| Crystal | System | Theory | Remark | Change in formation energy at a hydrostatic volume change of -1.5% (charge 0) [meV] | Change in formation energy at a hydrostatic volume change of +1.5% (charge 0) [meV] | Change in formation energy at -2% biaxial strain in the (001) plane (charge 0) [meV] | Change in formation energy at +2% biaxial strain in the (001) plane (charge 0) [meV] | Change in formation energy at -1% strain under uniaxial stress along [100] in the most favourable orientation (charge 0) [meV] | Change in formation energy at +1% strain under uniaxial stress along [100] in the most favourable orientation (charge 0) [meV] |
|---|---|---|---|---|---|---|---|---|---|
| 4H-SiC | pair made of interstitial hydrogen and a beryllium dopant on a silicon site (H_i–Be_Si), lowest-energy structure taken separately for each charge | HSE06 | not checked against measurements | 63 | -66 | -69 | -14 | -47 | -33 |